1. hexagonal intermetallic LiPt in P-6m2: PBE resistivity times mean free path, ρλ (along c) 32.12 10⁻¹⁶ Ω m²